Calculated properties

α-AlF3 (space group R-3c), Ru on Al's site / r2SCAN meta-GGA / nearest-neighbour distance dNN of Ru (neighbour: F), charge -1: 2.05 angstrom / Ru displacement from the ideal lattice site, charge state -1: 0.00 angstrom
CaF2 (space group #225), Ru_Ca / DD-RSH-CAM (remark: this charge state isn't settled) / nearest-neighbour distance dNN of Ru (neighbour: F), charge +4: 1.86 angstrom / Ru displacement from the ideal lattice site, charge state +4: 0.02 angstrom / nearest-neighbour distance dNN of Ru (neighbour: F), charge +3: 1.94 angstrom / Ru displacement from the ideal lattice site, charge state +3: 0.00 angstrom / nearest-neighbour distance dNN of Ru (neighbour: F), charge +2: 2.01 angstrom / Ru displacement from the ideal lattice site, charge state +2: 0.00 angstrom